[rev-vdW-DF2] Sn2NF (Pmn21), -2% uniaxial strain along [100]: volume per atom = 18.7 A^3/atom